crystal & system & theory & remark & result \\
\hline
AlN in the flat-layer P6_3/mmc-type hexagonal structure (planarity imposed), with In on 16.7% and La on 16.7% of cation sites & stress-free, one quasi-random Al32In8La8N48 cell & r2SCAN+rVV10 & not checked against measurements & a-axis length 3.495 Å; cell parameter c 4.730 Å \\
amorphous In-Zn oxide (In:Zn = 5:1) & In atom (bonded to 5 O; 3.36 Å from the defect) at interstitial H (charge -1; as a hydroxyl; nearest metals In at 2.6 Å, In at 3.0 Å, In at 3.0 Å, In at 3.3 Å and In at 3.3 Å) & DFT-r2SCAN & not checked against measurements; a learned potential made the glass; the structure isn't a minimum in HSE06; it may ionize in a larger cell; metals trap two of the electrons, and in HSE06 such forms are almost never as stable as charge +1; includes a lasting rearrangement of the glass; without the cell's charged background, about 0.2 eV higher per unit of positive charge; with the core hole its sign may differ & initial-state In 1s core-level shift (CLS) from the mean In binding energy in the defect-free film 0.24 eV; change in the atom's initial-state In 1s binding energy on introducing the defect 0.05 eV \\